{"compound": "CaFe₂Al₃ intermetallic", "space_group": "#123", "system": "at the lattice parameters of CaRu₂Al₃", "method": "DFT (LDA)", "magnetic moment [Bohr magnetons per atom]": 0.16}
{"compound": "lead cadmium tin telluride (PbCdSn₂Te₄)", "space_group": "#10", "system": "uniaxial [001] strain of -2.4%, laterally clamped", "method": "DFT-r2SCAN", "mean nearest-neighbour distance [Å]": 3.093, "shortest center-to-vertex distance in the Te coordination polyhedron [Å]": 3.046, "first-shell Te bond distance (max.) [Å]": 3.205}
{"compound": "indium gallium aluminum arsenide (In₂Ga₂AlAs₅)", "space_group": "#119", "system": "at the lattice parameters of In₂Ga₂AlSb₅", "method": "DFT-r2SCAN", "mean nearest-neighbour distance [Å]": 2.706, "average of the 4 shortest interatomic distances from the As site [Å]": 2.734}
{"compound": "La2SbTe", "space_group": "R-3m", "method": "SevenNet-l3i5 (machine-learned potential)", "bulk modulus B_0 [GPa]": 50}